{"formula": "ScAl5B2N8", "sg": "P3m1", "xc": "HSE06", "calculated smallest direct gap [eV]": 3.450}
{"formula": "InAl5P2As4", "sg": "P3m1", "case": "external pressure of 0.5 GPa", "xc": "SCAN", "calculated smallest direct gap [eV]": 1.608}
{"formula": "Be2Hg3S4Se", "sg": "Imm2", "xc": "PBEsol", "calculated smallest direct gap [eV]": 0.372}
{"formula": "PbB2ZrO6", "sg": "R-3", "case": "external pressure of 4 GPa", "xc": "HSE06", "calculated smallest direct gap [eV]": 5.587}